Computed values

formula & symmetry & case & functional & result \\
\hline
MnNaTe2 & Pc & - & r2SCAN & formation energy -0.59 eV/atom \\
WAlGdO6 & Pna21 & - & r2SCAN & volume 11.2 Å³/atom \\
K2Ag & I4/mcm & (111) surface & r2SCAN & work function 2.21 eV \\
Ag6As4S9 & P21 & temperature: 300 & Boltzmann equation in PET-OMAD, on a structure that the potential relaxed and DFT didn't & mean width of the phonons, as a share of their frequency, at 300 K by the Boltzmann equation in a learned potential 18.40 % \\